DFT results

crystal; method; remark; computed optical band gap (Tauc) [eV]; RI at 633 nm
amorphous La50Hf29Zr21 oxide; r2SCAN with HSE06's shift; a learned potential made the glass; 5.27; 2.083